Task: estimate the r²SCAN+rVV10 on r²SCAN geometries result for an Al atom inserted into amorphous CaMgSi2O6 (total charge 0, sample mean over the set of cells) (remark: not checked against measurements; a learned potential made the glass; charge or spin leaves the guest in some cells; a lower path may be missing).
Answer: migration barrier over 10 Å from the lowest-energy site 3.86 eV

Q: What does PBEsol on r²SCAN geometries give for an K atom inserted into amorphous ZrO2 (total charge +1, sample mean over the set of cells) (remark: not checked against measurements; a learned potential made the glass; a lower path may be missing)?
A: The migration barrier over 10 Å from the lowest-energy site is 3.48 eV.

Q: What does r²SCAN give for an Al atom inserted into amorphous Si4O5N2 (total charge 0, sample mean over the set of cells) (remark: not checked against measurements; a learned potential made the glass; charge or spin leaves the guest in some cells; a lower path may be missing)?
A: The migration barrier over 10 Å from the lowest-energy site is 3.68 eV.

Q: What does HSE06 on r²SCAN geometries give for an extra Al atom in amorphous sp²-bonded BN (charge +1, mean over cells) (remark: not checked against measurements; the glass is a bond-switching model; an electronic state is unsure; may be too low, as a lower state was found; a lower path may be missing)?
A: The migration barrier over 10 Å from the lowest-energy site is 5.16 eV.